{"formula": "Cd6TeS2Se3", "sg": "C2", "xc": "PET-OMAD-S (machine-learned potential)", "formation energy [eV per atom]": -0.55}
{"formula": "WTiGe2", "sg": "Pmm2", "xc": "WC", "remark": "doubtful: it includes the strain energy of another functional's geometry", "formation energy [eV per atom]": -0.19}